We ran LAK on SrS2O [Aea2, orthorhombic] and found that its electron effective mass is 0.96 m0.
When Y2CBr2 [R-3m, rhombohedral] is calculated with rVV10, the electron effective mass is 0.52 m0.